Simulation summary

With rev-vdW-DF2, we obtain for adsorbed PH$_{3}$ → adsorbed PH$_{2}$ + adsorbed H on η2-CuAl(001) with Al/Cu termination, lattice axes labelled so that b < c < a a P-H distance in the transition state (breaking bond) of 1.70 Å, a magnitude of the transition state's imaginary frequency (rigid slab) of 766 cm-1, a net Bader charge on the adsorbate in the transition state of -0.71 e and a zero-point correction to the forward barrier of -0.13 eV.